| compound | space group | case | experiment | theory | result |
|---|---|---|---|---|---|
| Ag$_{2}$SiS$_{3}$ | P2$_{1}$/c | - | - | r2SCAN, quasi-harmonic to first order | average linear CTE at 300 K (r2SCAN) 18.5 ppm/°C; r2SCAN Grüneisen parameter γ at 300 K 1.32; r2SCAN thermal pressure coefficient at 300 K 2.24 MPa/K; coefficient of thermal expansion α$_{a}$ in the a direction at 300 K calculated with r2SCAN 29.5 ppm/°C; r2SCAN b-axis CTE at 300 K 24.4 ppm/°C; c-axis CTE at 300 K (r2SCAN) 15.3 ppm/°C |
| Mg$_{4}$HgS$_{5}$ | R3m | - | - | r2SCAN+rVV10 | B$_{0}$ 61 GPa |
| Sc3PbO | Pm-3m | (111) surface | - | r2SCAN+rVV10 | surface energy σ 1.03 J/m^2 |
| trirutile cobalt antimonate | - | (110) face | - | r2SCAN | surface energy σ 1.27 J/m^2 |
| Mg$_{7}$Ga | P4/mmm | - | - | G0W0 from r2SCAN | inelastic lifetime τ of 2 eV electrons in the G0W0 approximation 8.4 fs; λ$_{IMFP}$ of electrons at an energy of 2 eV (G0W0) 9.5 nm; λ$_{IMFP}$ of electrons at an energy of 5 eV (G0W0) 2.1 nm; G0W0 quasiparticle lifetime of holes 2 eV below the Fermi level 6.8 fs; G0W0 hole inelastic mean free path at 2 eV 7.4 nm |
| Ba$_{8}$ZrTi$_{7}$O$_{24}$ | I4mm | - | - | r2SCANh | net spin moment 0.00 μ_B/atom |
| MgHgTe$_{2}$ | I$\bar{4}$2d | temperature: 300 | - | Boltzmann equation in PBEsol | average phonon thermal conductivity at 300 K from Boltzmann transport with the PBEsol functional 0.89 W/(m K); smallest principal value of the PBEsol BTE lattice thermal conductivity tensor at 300 K 0.88 W/(m K); max/min anisotropy ratio of κ$_{lat}$ at 300 K from Boltzmann transport calculations using the PBEsol functional 1.05; mean relative phonon linewidth at 300 K (BTE, PBEsol) 4.01 %; fraction of lattice thermal conductivity due to wave-like tunneling at 300 K from the Boltzmann transport equation with PBEsol 8.88 % |
| theta-Al2O3 | C2/m | - | Al2O3 (phase not stated): bulk modulus 252.5 GPa (isothermal) | r2SCAN+rVV10 | B$_{0}$ 207 GPa |
| CaSiTeO6 | P312 | temperature: 300 | - | Boltzmann equation in r2SCAN | orientationally averaged κ$_{lat}$ at 300 K from r2SCAN 13.88 W/(m K); r2SCAN BTE phonon thermal conductivity κ$_{ph}$ in the direction of poorest heat conduction at 300 K 6.18 W/(m K); lattice thermal conductivity anisotropy ratio κ$_{max}$/κ$_{min}$ at 300 K (BTE, r2SCAN) 2.87; average phonon linewidth-to-frequency ratio at 300 K from the Boltzmann transport equation with r2SCAN 0.90 %; proportion of κ$_{L}$ due to wave-like phonon tunnelling at 300 K (Boltzmann equation, r2SCAN) 1.00 % |
| LiTi$_{2}$N | P6$_{3}$/mmc | - | - | r2SCAN | cell volume per atom 14.5 Å³ per atom |
| Sr4SnN4 | P21/c | - | - | r2SCAN | calculated bandgap 1.16 eV |
| MgCd$_{3}$Te$_{4}$ | P$\bar{4}$3m | (210) face | - | r2SCAN+rVV10 | surface energy σ 0.46 J/m^2 |